Calculated properties

A-La2O3, -2% uniaxial strain parallel to [1-100] by DFT (PBE) -> lattice constant a 3.895 Å, c-axis lattice parameter 6.218 Å, mass per unit volume 6.513 g/cm3, mean nearest-neighbor separation 2.422 Å, minimum first-shell distance around O 2.364 Å, maximum first-shell O–neighbour separation r_max 2.786 Å [experiment: unstrained La2O3 (P-3m1): density = 6.51 g/cm³ (approximate); unstrained La2O3 (hexagonal, P-3m1): a = 3.945, c = 6.151 Å]
RuCo2NiSi8 (#160), -4.5% uniaxial strain parallel to [11-20] by r2SCAN meta-GGA -> lattice constant a 3.812 Å, c-axis lattice parameter 38.66 Å, mass per unit volume 5.346 g/cm3, mean nearest-neighbor separation 2.289 Å, minimum first-shell distance around Si 2.237 Å, maximum first-shell Si–neighbour separation r_max 2.892 Å